Calculated properties

cubic manganese iron cobalt silicide MnFeCoSi (space group F$\bar{4}$3m)
functional: HSE06
calculated band gap: 0.00 eV

orthorhombic Co-Ir compound Co$_{2}$Ir (space group Pnma)
functional: PBE
volume: 12.2 Å³ per atom